{"formula": "RbYCr2O6", "sg": "P4/mmm", "xc": "PBE", "enthalpy of formation [eV atom⁻¹]": -2.18}
{"formula": "NaCuTaNbO6", "sg": "R3", "xc": "r2SCAN+rVV10", "enthalpy of formation [eV atom⁻¹]": -2.51}
{"formula": "AlB4As5", "sg": "Fmm2", "xc": "LDA", "remark": "doubtful: it includes the strain energy of another functional's geometry", "enthalpy of formation [eV atom⁻¹]": 0.55}
{"formula": "CaZn3O4", "sg": "Pmm2", "xc": "RPBE", "enthalpy of formation [eV atom⁻¹]": -1.74}
{"formula": "delta-GaSe", "sg": "P63mc", "xc": "PBE+D3(BJ)", "enthalpy of formation [eV atom⁻¹]": -0.56, "expt.": "GaSe (phase not stated): formation enthalpy -161.2 kJ/mol, or -0.8354 eV/atom"}
{"formula": "Ta2NbWO8", "sg": "P2/m", "xc": "PBEsol", "remark": "doubtful: it includes the strain energy of another functional's geometry", "enthalpy of formation [eV atom⁻¹]": -2.43}
{"formula": "Hf2ZrGeO8", "sg": "Amm2", "xc": "PBE", "enthalpy of formation [eV atom⁻¹]": -2.91}
{"formula": "4H-ZnS", "sg": "P63mc", "xc": "vdW-DF-C09", "enthalpy of formation [eV atom⁻¹]": -0.91, "expt.": "ZnS (phase not stated): formation enthalpy -202.9 kJ/mol (298 K)"}
{"formula": "ordered W0.5Mo0.5SeTe", "sg": "P3m1", "xc": "LDA", "enthalpy of formation [eV atom⁻¹]": -0.40}
{"formula": "Cs2PbSnBr6", "sg": "P4/mmm", "xc": "MACE-MPA-0 (machine-learned potential)", "enthalpy of formation [eV atom⁻¹]": -1.42}
{"formula": "MoCoNiSi6", "sg": "Imm2", "xc": "PBE", "remark": "doubtful: it includes the strain energy of another functional's geometry", "enthalpy of formation [eV atom⁻¹]": -0.24}
{"formula": "As2O3 (arsenic trioxide)", "case": "atomically thin sheet", "xc": "PBEsol", "enthalpy of formation [eV atom⁻¹]": -1.21}